Calculations on interstitial C at the IrAl(110)/O-terminated α-quartz SiO2(0001) interface (one impurity atom per 1.27 nm², near-coincidence match of 10:6 surface cells, in-plane rotation 0°, misfit accommodated by straining SiO2 1.4% and -0.6%) with RPBE (remark: not checked against measurements; an idealized interface, with no sites tried inside the SiO2; the partner has distorted) yield a ground-state-site segregation energy from an interstitial site in bulk IrAl (negative if energetically favourable) of -4.35 eV.